Simulation summary

Within PBEsol, AlZnScC2 in P-4m2 is found to have a theoretical band gap of 0.5 eV.
Pd4GeTi in P-6m2 was studied in r2SCAN, where its theoretical band gap equals 0.0 eV.
Cd2MgS3 in P63mc was studied in r2SCAN, where its theoretical band gap equals 2.1 eV.
ordered Ge0.5Si0.5O2 in Cmmm (strained +1.5% in shear between [010] and [100]) was studied in HSE06@PBE, where its theoretical band gap equals 4.6 eV.
GeTiO3 in Pm-3m was studied in HSEsol, where its theoretical band gap equals 3.1 eV.
Re2AuLiO8 in I-4 was studied in PBEsol, where its theoretical band gap equals 1.1 eV.
TiV2NbO8 in C2/m was studied in PBEsol, where its theoretical band gap equals 0.0 eV.
zirconium tetraiodide in P2/c (-2.4% [100] uniaxial strain) was studied in PBE+D3(BJ), where its theoretical band gap equals 1.7 eV.